{"formula": "ordered Zr0.8Ti0.2Se", "sg": "C2/m, no. 12", "xc": "LAK", "remark": "doubtful: it includes the strain energy of another functional's geometry", "formation energy [eV/atom]": -1.11}